DFT results

Ge₃Si₃N₈ in R3, no. 146 by DFT-PBEsol => lattice parameter a 9.377 angstrom, lattice constant c 5.758 angstrom, density ρ 4.706 g/cc, average nearest-neighbor distance 1.766 angstrom, min. N–1NN distance 1.735 angstrom, maximum distance from N to its first-shell neighbors 1.859 angstrom
AlAuSiSe₄ in I4̄, no. 82 by DFT-HSE06 => θD^el 233.9 K
Mn2Ir3Ge in P-3m1, at 6 GPa by DFT-r2SCAN => average volume per atom 13.7 Å^3/atom
GaLaBi₂O₆ in R3, no. 146, on the lattice of Bi2LaAlO6 by DFT-HSE06 => threshold energy for strong absorption (10 per micrometer) 4.330 eV, reflectivity R(λ = 589 nm) 14.89 %, refractive index at 589 nm 2.257, extinction coefficient at 589 nm 0.000, refractive index at 193 nm 2.529, extinction coefficient at 193 nm 1.274
SnNiYLi in F4̄3m, no. 216 by DFT-HSE06 (remark: doubtful: it includes the strain energy of another functional's geometry) => formation energy from the elements -0.68 eV per atom
MoF5 in C2/m by r²SCAN+D3(BJ) => net magnetization 0.17 Bohr magnetons per atom
Nb6C5N in P-31m, -1.5% biaxial strain in the (0001) plane by DFT-PBEsol => average volume per atom 10.7 Å^3/atom
Al₃Ag₃Cu in R3m, no. 160 by DFT-r2SCAN => calculated electronic band gap 0.00 eV
UNiGa5 in P4/mmm by DFT-PBEsol (remark: not the ground state; doubtful) => net magnetization 0.16 Bohr magnetons per atom
Co₅Nb in Cmmm, no. 65, spins ferromagnetic by DFT-PBEsol => density of electronic states g(E) within roughly 0.4 eV on either side of the Fermi level 1.166 states/eV per atom, electron spin polarization in an energy window around EF -32.80 %, largest local spin magnetic moment μ_spin 1.188 μB
Co2Al3 in P-3m1, +2% biaxial strain in the (11-20) plane, other dimensions held by MEAM (force field) => strain energy per atom 9.936 meV/atom, mean in-plane stress (negative in compression) 5.512 GPa
TiHfN in P4/nmm, no. 129 by BEEF-vdW => B0 187 GPa